Computed values

[HISS] monoclinic Ta2Co3Cu3(010) [Cm, monoclinic], t_film = 3.6 Å (remark: doubtful: it includes the strain energy of another functional's geometry): surface formation energy = 1.51 J m-2
[r²SCAN+D3(BJ)-ATM] tetragonal CaAg2SnS4(100) [I-42m, tetragonal], t_film = 6.1 Å (remark: doubtful: it includes the strain energy of another functional's geometry): surface formation energy = 0.78 J m-2
[LDA] hexagonal ZrNiGe(10-10) [P63mc, hexagonal], t_film = 10.6 Å (remark: doubtful: it includes the strain energy of another functional's geometry): surface formation energy = 2.67 J m-2
[HSE06] tetragonal gallium antimonide(100) [I-4m2, tetragonal], t_film = 8.2 Å (remark: doubtful: it includes the strain energy of another functional's geometry): surface formation energy = 0.44 J m-2